1. atomic I adsorbed on Si-terminated Mo3Si(110) precovered with 17.7 Mo per nm², 1.35 nm² cell: rev-vdW-DF2 minimum adsorbate–surface I–Mo distance 2.79 Å
2. OH-terminated α-cristobalite SiO2(101) with 4.9 OH nm⁻² as single silanols, reaction Zr-O-H* + SiH3(NiPr2) → Zr-O-SiH3* + HNiPr2 (next cycle's ligand exchange; following O-H* + ZrCl4 → O-ZrCl3* + HCl and then O-ZrCl3* + H2O → O-ZrCl2(OH)* + HCl and then O-ZrCl2(OH)* + H2O → O-ZrCl(OH)2* + HCl and then O-ZrCl(OH)2* + H2O → O-Zr(OH)3* + HCl; the grafted Zr is bonded to one O and one OH of the surface), simulation cell of area 1.63 nm²: HSE06-D3(BJ)//r2SCAN+rVV10 (remark: not checked against measurements; the by-product is still bonded) energy change on going from infinitely separated reactants to surface-bound products, before any desorb -1.47 eV, desorption energy E_des of the gaseous product 0.66 eV